Computed values

We ran r²SCAN on Mg at the Σ11 (113)[1-10] symmetric tilt grain boundary in bcc Mo (substituting on the most compressed Mo site, one solute atom per 0.99 nm²) (remark: this method missed its lab check) and found that its E_seg vs. substitutional solute in bulk Mo (E_seg < 0: segregation favored) is 0.10 eV.